Computed values

Within rev-vdW-DF2//r2SCAN+rVV10, the reaction Ru(chd)(CO)3 → Ru(chd)(CO)2* + CO* (Ru(chd)(CO)3 = tricarbonyl(1,3-cyclohexadiene)ruthenium) at a full inhibitor layer of pyridine (bound by pyridine → C5H4N* + ½ H2; 4.5 per nm²) on bare TiN(100) (1.78 nm² cell) (remark: not checked against measurements; a higher saddle may lie on the way; from a constrained structure, not a true saddle; its electronic state is in doubt) is found to have an activation barrier relative to the adsorbed state of 2.34 eV.
The etch step *ReBr + *Br → ReBr2(g) (the Re is an adatom, and takes Br from the terrace) on Re(0001) with a terrace Br density of 1.0 per nm² (cell area 1.05 nm²) was studied in RPBE//r2SCAN+rVV10 (remark: not checked against measurements; a higher saddle may lie on the way), where its forward activation energy equals 0.92 eV and its reverse barrier from the adsorbed products equals 0.58 eV.
Within HSE06-D3(BJ)//r2SCAN+rVV10 with a ωB97M-V cluster correction, the etch step Cl2(g) → Cl (held as an anion, near the surface but with no covalent bond to it) + Cl (on the site's own Si and its neighbour Si), with the surface's Si-Si parted (the first reaction of Cl2 near the Si-Si back bond of (*Si)2(*SiCl)SiCl) on Si(100)-(2×1):Cl with one Cl on each dimer atom (cell area 1.18 nm²) (remark: r2SCAN+rVV10 missed its lab check on barriers; another bond may react more easily) is found to have an Ea from the adsorbed state of 0.98 eV, a transition-state energy relative to the separated reactants of 0.80 eV, an energy barrier for the back reaction of 0.73 eV and an overall energy barrier (largest energy rise from any state to any later state) of 0.98 eV.
Within RPBE//r2SCAN+rVV10, the reaction O-Hf(C5H5)(NMe2)2* + H2O2 → O-Hf(C5H5)(NMe2)(OOH)* + HNMe2 (co-reactant's ligand exchange; following O-H* + HfCp(NMe2)3 → O-Hf(C5H5)(NMe2)2* + HNMe2; the grafted Hf is bonded to one O of the surface) on α-cristobalite SiO2(101) with 4.9 single silanols per nm² (1.63 nm² cell) (remark: r2SCAN+rVV10 missed its lab check on barriers; a barrierless path may exist) is found to have an Ea from the adsorbed state of 0.71 eV, a transition-state energy relative to the separated reactants of 0.47 eV, a reverse barrier from the adsorbed products of 0.88 eV and an effective energy barrier including the desorption step (largest climb from any state to any later state) of 0.71 eV.
Within rev-vdW-DF2//r2SCAN+rVV10, the reaction PhSH → SPh* + H* (by S-H scission; PhSH = benzenethiol) on clean copper (111) surface (supercell area of 0.88 nm²) (remark: r2SCAN+rVV10 missed its lab check on barriers) is found to have an activation barrier relative to the adsorbed state of 0.49 eV and a transition-state energy relative to the separated reactants of -0.39 eV.
Within HSE06-D3(BJ)//r2SCAN+rVV10, the reaction Si2H6(g) → SiH3* + SiH3* (dissociative adsorption; SiH3 goes to the Si atom and SiH3 to the Ge atom) at the two atoms of one dimer (bare Si and bare Ge) on Si0.75Ge0.25(001)-(2×1) with H background coverage around the reaction site, fully strained to Si (−1.0%) (surface supercell of 2.36 nm²) (remark: r2SCAN+rVV10 missed its lab check on barriers; one random arrangement of the alloy) is found to have an Ea from the adsorbed state of 0.72 eV, a transition-state energy relative to the separated reactants of 0.07 eV, an activation energy for the back reaction of 2.66 eV and an overall activation energy, largest rise from any state to a later one of 0.72 eV.
Within HSE06-D3(BJ)//r2SCAN+rVV10, the reaction H* + H* → H2(g) (recombinative desorption) at neighbouring atoms of two dimers in one row (Si-H and Si-H) on H-covered Si(001)-2×1, with one C atom in the nearest like top site that isn't bonded to the site (2.36 nm² cell) (remark: r2SCAN+rVV10 missed its lab check on barriers) is found to have an activation energy barrier (Ea) of 2.33 eV, a reverse barrier from the adsorbed products of 0.11 eV and an effective energy barrier including the desorption step (largest climb from any state to any later state) of 2.33 eV.
The reaction C4H9* → C4H8 + H* at a full inhibitor layer of butanethiol (bound by BuSH → C4H9* + S* + ½ H2; 2.7 per nm²) on clean tungsten (110) surface (supercell area of 1.48 nm²) was studied in rev-vdW-DF2//r2SCAN+rVV10 (remark: r2SCAN+rVV10 missed its lab check on layers' densities and losses), where its kinetic barrier equals 0.27 eV, its energy of reaction to the adsorbed products equals -0.01 eV, its ΔEr (gaseous product desorbed) equals 1.12 eV and its gaseous product desorption energy equals 1.13 eV.